Calculated properties

harmonic transition-state theory on r2SCAN+rVV10//rev-vdW-DF2 gives the reaction Cu(P(CH3)3)(acac)* → Cu(acac)* + P(CH3)3* on Al-terminated θ-CuAl2(001) precovered with 16.4 H per nm² (1.83 nm² cell, acac: acetylacetonate) (remark: the same calculation in rev-vdW-DF2 missed its lab check on clean surfaces' barriers; the surface itself rearranges; a bond is so stretched that an adsorbate may be little more than its pieces; the layer rearranges into a higher form than its reference, and a lower one may exist; an adsorbed state may be short-lived; it may split as it lands; the saddle has no imaginary mode on a rigid slab; may include a further rebuilding of the surface; may be too fast, as any rise to the separated fragments isn't counted) a base-10 logarithm of the forward reaction rate constant in s⁻¹ at 200 °C of 0.9, a base-10 logarithm of the forward reaction rate constant in s⁻¹ at 300 °C of 2.9 and a base-10 logarithm of the forward reaction rate constant in s⁻¹ at 400 °C of 4.2.
CCSD(T)//ωB97X-D3(BJ) predicts that the gas-phase dissociation MgPhCl → MgPh + Cl (remark: not checked against measurements) has a bond dissociation energy at 0 K of 4.87 eV.